First-principles data

formula & system & method & remark & result \\
\hline
model 2 of the a-SiO₂/a-InGaZnO₄ interface with a nearby oxygen vacancy & interface 2, depth 0.5 Å into a-SiO₂, CN(Si) = 1, CN(Zn) = 2, Fermi energy at the a-InGaZnO₄ VBM, molecular O₂ as reference & HISS & one site in one model; includes a wider rearrangement of the stack; not checked against measurements & E_form(q = 0) 5.24 eV \\
adsorbed Al(CH₃) on Ru(101̄5) & - & r²SCAN+rVV10//rev-vdW-DF2 & the same calculation in rev-vdW-DF2 missed its lab check & formation energy with Al(s), CH₄(g) and H₂(g) as reference states -1.80 eV \\
Cl interstitial defect in amorphous Ga₂O₃ & site where it relaxes to chloride at q = -1, with Cl–Ga bonds of 2.30 and 2.56 Å, Fermi level at the CBM, referenced to ½Cl₂ & HISS & a learned potential made the glass; not checked against measurements; one site in one model & E_form, charge state -1 -1.51 eV \\
chain-C6 adsorbed on Si-terminated C54-TiSi2(111) & chain-C6: a chain of bare carbon atoms & r²SCAN+rVV10//rev-vdW-DF2 & the same calculation in rev-vdW-DF2 missed its lab check; the surface itself rearranges & formation energy (reference species: CH₄(g), H₂(g)) 11.24 eV \\
CH₃CH₂CH₂CH adsorption on Ru/Si-terminated CsCl-type RuSi(110) & - & rev-vdW-DF2 & this method missed its lab check & formation energy (reference species: CH₄(g), H₂(g)) 2.93 eV \\
Cl interstitial in amorphous In-Ga-O (In:Ga = 1:2) & site optimized at q = -1 to chloride, Cl bound to In neighbors at 2.53 Å, 2.53 Å and 2.71 Å, ε_F at the CBM, Cl chemical potential from ½Cl₂ & HISS & a learned potential made the glass; not checked against measurements; one site in one model; includes a lasting rearrangement of the glass & E_form, charge state -1 -0.90 eV \\
AlH2(N(CH3)3) adsorbed on Al/Rh-terminated RhAl(110) & - & rev-vdW-DF2 & this method missed its lab check & formation energy referenced to solid Al and gas-phase CH₄, NH₃ and H₂ -0.10 eV \\
O interstitial defect in amorphous InGaZnO₄ & at a site where it rests at charge 0 as a peroxide ion, with O bonded to Ga at 2.00 Å, Zn at 2.28 Å, and O bonded to Ga at 1.93 Å, Zn at 2.14 Å, In at 2.43 Å, Fermi level at the conduction band minimum, against ½O2 & DD-PBE0 & a learned potential made the glass; not checked against measurements, and a related check on crystals missed; one site in one model; includes a lasting rearrangement of the glass & E_form, charge state -2 -1.69 eV \\
ring-closed C(CH₂CH₃)(Si)CHCHCHCH adsorbed on the silicon-terminated (111) face of NiSi₂ & - & optB88-vdW//rev-vdW-DF2 & the same calculation in rev-vdW-DF2 missed its lab check & formation energy referenced to gas-phase CH₄, SiH₄ and H₂ 6.30 eV \\
Mo(CO)₂ on CO/Mo(110) at a precoverage of 8.9 CO/nm² & cell cross-section 1.12 nm^2 & RPBE//rev-vdW-DF2 & the same calculation in rev-vdW-DF2 missed its lab check on clean surfaces; an adsorbed state may be short-lived & formation energy referenced to solid Mo and gas-phase CH₄, H₂O and H₂ 4.86 eV; change in E_ads with respect to the pristine surface (positive = less strongly bound) 1.84 eV \\
ZrI adsorbed on Si-terminated ZrSi2(021) (axes c < a < b) & - & r²SCAN+rVV10//rev-vdW-DF2 & the same calculation in rev-vdW-DF2 missed its lab check & formation energy with Zr(s), HI(g) and H₂(g) as reference states -2.99 eV \\
adsorbed CCCHCCHO on Cu(111) & - & r²SCAN+rVV10//rev-vdW-DF2 & the same calculation in rev-vdW-DF2 missed its lab check & formation energy referenced to gas-phase CH₄, H₂O and H₂ 9.09 eV \\
Al(CH3)2Cp adsorbed on Al/Co-terminated CoAl(110) & - & optB88-vdW//rev-vdW-DF2 & the same calculation in rev-vdW-DF2 missed its lab check; some starts fell apart, so it may be short-lived & formation energy (against Al(CH3)2Cp(g)) -1.55 eV; formation energy with Al(s), CH₄(g) and H₂(g) as reference states 5.29 eV \\
O_i defect in amorphous In-Ga-Zn oxide, cation ratio In:Ga:Zn = 1:2:1 & at a site where it rests at charge 0 as a peroxide ion, with O bonded to Ga at 1.91 Å, Ga at 2.11 Å, and O bonded to Ga at 1.95 Å, Zn at 2.03 Å, Fermi level at the conduction band minimum, against ½O2 & HSE06 (relaxed in HSE06) & a learned potential made the glass; not checked against measurements, and a related check on crystals missed; one site in one model; includes a lasting rearrangement of the glass & E_form, charge state -1 0.34 eV; E_form, charge state -2 -1.14 eV \\
single hydrogen atom at an oxygen vacancy site in amorphous In-Ga-Zn oxide, cation ratio In:Ga:Zn = 3:2:1 & site mean, E_F set to the CBM, μ values = ½E(O₂) and ½E(H₂) & DFT (r2SCAN) & a learned potential made the glass; not checked against measurements & E_form, charge state +1 3.04 eV \\
CH₃CH₂CH₂CH₂ adsorbate on the Al/Ni-terminated NiAl(110) facet & - & optB88-vdW//rev-vdW-DF2 & the same calculation in rev-vdW-DF2 missed its lab check & formation energy (reference species: CH₄(g), H₂(g)) 2.59 eV \\
NH bound to the Si-terminated (210) face of TiSi (unit cell with b < c < a) & - & optB88-vdW//rev-vdW-DF2 & the same calculation in rev-vdW-DF2 missed its lab check & formation energy (reference species: NH₃(g), H₂(g)) -1.00 eV \\
an O vacancy holding two H in amorphous In-Ga-Zn oxide (In:Ga:Zn = 2:1:2) & mean over sites, Fermi level at the conduction band minimum, against ½O2 and ½H2 & hybrid DFT (HSE06) & a learned potential made the glass; not checked against measurements & E_form, charge state +2 2.35 eV; E_form, charge state 0 3.87 eV \\
O-site F dopant in amorphous InGaZnO (In/Ga/Zn = 1/4/1) & O site with bonds to Ga (1.81, 1.91 Å) and In (2.12 Å) before defect formation, ε_F at the CBM, μ = ½E(F₂) and ½E(O₂) & DFT (r2SCAN) & a learned potential made the glass; not checked against measurements; one site in one model & E_form, charge state +1 -1.09 eV \\
Nb(CH₃) adsorbate on NbSi₂(101̄2), Si-terminated & - & rev-vdW-DF2 & this method missed its lab check & formation energy with Nb(s), CH₄(g) and H₂(g) as reference states 0.32 eV \\
IrO(N,N'-dimethylacetamidinato) on the (111) surface of iridium & Me-amd: N,N'-dimethylacetamidinate & r²SCAN+rVV10//rev-vdW-DF2 & the same calculation in rev-vdW-DF2 missed its lab check & E_f [Ir(s)/CH₄(g)/NH₃(g)/H₂O(g)/H₂(g) references] 4.76 eV \\
one Cl atom replacing one O atom in amorphous In-Zn oxide (In:Zn atomic ratio 5:1) & in place of an O atom that had three In neighbors at 2.10, 2.11 and 2.15 Å, Fermi level at the bottom of the conduction band, with 1/2 Cl₂ and 1/2 O₂ as references & DD-PBE0 & a learned potential made the glass; not checked against measurements; one site in one model; may include the glass's own relaxation; includes a lasting rearrangement of the glass & E_form, charge state -1 3.91 eV \\
O_i defect in amorphous In-Ga-Zn oxide, cation ratio In:Ga:Zn = 3:1:1 & site with a peroxide configuration at q = 0, one O bonded to two In (2.11, 2.11 Å), the other to Zn (2.06 Å) and In (2.15 Å), E_F at the CBM, referenced to ½O₂ & hybrid DFT (HSE06) & a learned potential made the glass; not checked against measurements, and a related check on crystals missed; one site in one model & E_form, charge state 0 0.74 eV; E_form, charge state -2 -0.86 eV \\
H_i defect in amorphous In-Ga-Zn oxide, cation ratio In:Ga:Zn = 2:3:1 & mean across sites, E_F at CBM, reservoir ½H₂ & HSE06 (relaxed in HSE06) & a learned potential made the glass; not checked against measurements; some of its traps are shallow in r2SCAN, and may ionise in a larger cell & E_form, charge state -1 0.56 eV \\
Ti(NH3)Cp adsorbed on N/Ti-terminated TiN(100) & - & optB88-vdW//rev-vdW-DF2 & the same calculation in rev-vdW-DF2 missed its lab check & formation energy referenced to solid Ti and gas-phase CH₄, NH₃ and H₂ 3.98 eV \\
O-site Cl dopant in amorphous InGaZnO (In/Ga/Zn = 2/2/1) & where the host O had bonds of 1.91 Å to Zn and 2.14, 2.18 and 2.25 Å to In, Fermi level at the bottom of the conduction band, with respect to 1/2 Cl₂ and 1/2 O₂ & hybrid DFT (HSE06) & a learned potential made the glass; not checked against measurements; one site in one model & E_form, charge state +1 2.06 eV; E_form, charge state -1 3.55 eV \\
Si₂ adsorbate on Al₃Ti(110), Al-terminated & - & rev-vdW-DF2 & this method missed its lab check & formation energy (reference species: SiH₄(g), H₂(g)) -0.35 eV \\
interstitial N₂ molecule in amorphous In-Ga-Zn oxide (In:Ga:Zn = 2:1:1) & avg. of sites next to voids, E_C − E_F = 0, ref. N₂(g) & HSE06 (relaxed in HSE06) & a learned potential made the glass; not checked against measurements; without dispersion & E_form, charge state 0 1.29 eV \\
CH₂ adspecies on the Si-terminated (011) surface of PtSi (cell axes b < a < c) & - & r²SCAN+rVV10//rev-vdW-DF2 & the same calculation in rev-vdW-DF2 missed its lab check & formation energy (reference species: CH₄(g), H₂(g)) 0.92 eV \\
AlH(N(CH3)3) adsorbed on Al-terminated Al3Ta(110) & - & optB88-vdW//rev-vdW-DF2 & the same calculation in rev-vdW-DF2 missed its lab check & formation energy referenced to solid Al and gas-phase CH₄, NH₃ and H₂ 1.75 eV \\
SiH₂Cl/NiSi(111) adsorption system (Ni/Si-terminated, precovered with 2.6 Si atoms nm⁻²) & cell cross-section 1.16 nm^2 & r²SCAN+rVV10//rev-vdW-DF2 & the same calculation in rev-vdW-DF2 missed its lab check on clean surfaces & formation energy referenced to gas-phase SiH₄, HCl and H₂ -1.56 eV; change in E_ads with respect to the pristine surface (positive = less strongly bound) 0.32 eV \\
O-site F dopant in amorphous InGaZnO (In/Ga/Zn = 1/1/2) & where the host O had bonds of 1.83 Å to Ga and 1.95, 1.97 and 2.05 Å to Zn, Fermi level at the bottom of the conduction band, with respect to 1/2 F₂ and 1/2 O₂ & HISS & a learned potential made the glass; not checked against measurements; one site in one model & E_form, charge state +1 0.10 eV; E_form, charge state -1 1.00 eV \\